DFT results

* amorphous SiO2 surface at a coverage of 4.1 OH per nm², C atom (in C2H4O; bonded to 3 H and C) of reacted MeCHO (inserted into a surface Si-O bond), adsorbed at a surface density of 0.69 × 10¹⁴ per cm²: r²SCAN+rVV10 (remark: one small patch, and a learned potential made the glass; the surface is metastable, as it has a lower form; other products may be lower) C-H bond distance 1.09 Å, bond distance R(C–C) 1.50 Å, Δz above the uppermost heavy atom of the adsorbate-free surface 0.2 Å
* surface-hydroxylated m-HfO2(-111) (2.3 OH_t and 2.3 OH_br per nm²), C atom (in C3H5O2; bonded to 3 H and C) of reacted EtCOOH (split into C3H5O2 (on Hf) and H (on O)), adsorbed at a surface density of 0.76 × 10¹⁴ per cm²: r²SCAN+rVV10 (remark: other products may be lower) C-H bond distance 1.09 Å, bond distance R(C–C) 1.52 Å, Δz above the uppermost heavy atom of the adsorbate-free surface 2.3 Å
* clean (0001) surface of ruthenium, C atom (in C2H5N; bonded to 3 H and N) of the adsorbed product of the step NMe2* → MeN=CH2* + H* (earlier: NMe2 is adsorbed alone), adsorbed at a surface density of 0.99 × 10¹⁴ per cm²: r²SCAN+rVV10 (remark: the product may have lower forms) C-H bond distance 1.10 Å, C-N bond distance 1.46 Å, Δz above the uppermost heavy atom of the adsorbate-free surface 2.8 Å
* clean (110) surface of molybdenum, C atom (bonded to 2 H, C and Ru; one of 2 alike) of intact adsorbed tricarbonyl(2,3-dimethylbutadiene)ruthenium, adsorbed at a surface density of 0.89 × 10¹⁴ per cm²: r²SCAN+rVV10 (remark: at best metastable, as a reacted form is lower) C-H bond distance 1.08 Å, bond distance R(C–C) 1.42 Å, C-Ru bond distance 2.21 Å, Δz above the uppermost heavy atom of the adsorbate-free surface 3.8 Å
* bare Si(100), with buckled dimers (p(2×2)), C atom (in C3H9Si; bonded to 3 H and Si; one of 3 alike) of the adsorbed product of the step SiMe3Cl → SiMe3* + Cl*, coverage 0.85 per nm²: r²SCAN+rVV10 (remark: the product may have lower forms) C-H bond distance 1.09 Å, C-Si bond distance 1.87 Å, Δz above the uppermost heavy atom of the adsorbate-free surface 2.8 Å
* clean (110) surface of GaAs, C atom (bonded to 3 H and Si; one of 3 alike) of intact adsorbed SiMe3(NMe2), adsorbed at a surface density of 0.74 × 10¹⁴ per cm²: r²SCAN+rVV10 C-H bond distance 1.09 Å, C-Si bond distance 1.86 Å, Δz above the uppermost heavy atom of the adsorbate-free surface 3.3 Å
* InGaZnO4 (amorphous, bare surface), C atom (bonded to 3 H and In; C-In 2.16 Å) of intact adsorbed (3-dimethylaminopropyl)dimethylindium, adsorbed at a surface density of 0.86 × 10¹⁴ per cm²: r²SCAN+rVV10 (remark: one small patch, and a learned potential made the glass; partly dissociated, with a bond stretched by over 18%; at best metastable, as a reacted form is lower) C-H bond distance 1.09 Å, Δz above the uppermost heavy atom of the adsorbate-free surface 2.5 Å
* bare α-Al2O3 (0001) substrate, C atom (bonded to H and 2 C; one of 3 alike) of intact adsorbed pyridine, adsorbed at a surface density of 0.73 × 10¹⁴ per cm²: r²SCAN+rVV10 C-H bond distance 1.08 Å, shortest C–C bond length 1.38 Å, longest C–C bond 1.39 Å, Δz above the uppermost heavy atom of the adsorbate-free surface 4.4 Å